Simulation summary

[PBE+D3(BJ)] InAlS3 (indium aluminum sulfide) (Cm, No. 8), -3% axial strain in the [010] direction: longest distance from In to its first shell of neighbours = 2.666 Å, mean transverse strain = 0.585 %
[PET-OMat-S+D3(BJ) (machine-learned potential)] WMo3S8 (Imm2), +3% biaxial strain in the (010) plane: volume = 18 Å³/atom
[MACE-MPA-0+D3(BJ) (machine-learned potential)] Mg3Cd2O5 (magnesium cadmium oxide) (Immm, No. 71), (001)-plane biaxial strain: +3%, cell clamped out of plane: energy relative to the unstrained cell = 19.20 meV/atom, mean in-plane stress, positive in tension = 8.729 GPa
[PET-OMat-S+D3(BJ) (machine-learned potential)] Ba2TiSnO6 (barium titanium tin oxide) (P4/mmm, No. 123), (100)-plane biaxial strain: +2%, cell clamped out of plane: energy relative to the unstrained cell = 11.97 meV/atom, mean in-plane stress, positive in tension = 6.690 GPa
[rev-vdW-DF2] ReS2Se2Sn (P3m1, No. 156): net magnetic moment = 0.1 μB/atom
[Stillinger-Weber (force field)] Cd2SSe (I212121, No. 24): volume = 26 Å³/atom
[PBE] GeSi7Sn4 (Pm, No. 6), -3% (001) biaxial strain (remark: doubtful: the gap is so narrow that the bands may be crossed or inverted): computed smallest direct gap = 0.119 eV
[HSE06] ZrSnSe4, sheet (remark: doubtful: the gap is so narrow that the bands may be crossed or inverted): computed smallest direct gap = 0.904 eV
[LDA] GeBiSb3Te7 (P3m1) (remark: doubtful: it includes the strain energy of another functional's geometry): formation energy = -0.1 eV/atom
[r²SCAN] RuNi2Si6 (ruthenium nickel silicide) (P-3m1, No. 164): density of states within about 0.2 eV of the Fermi level = 0.251 states/eV per atom
[r²SCAN] C2HfSi2Sn (Imm2, No. 44): computed band gap = 0.0 eV
[r²SCAN] Ir4ZnAlB4 (iridium zinc aluminum boride) (C2/m, No. 12): computed band gap = 0.0 eV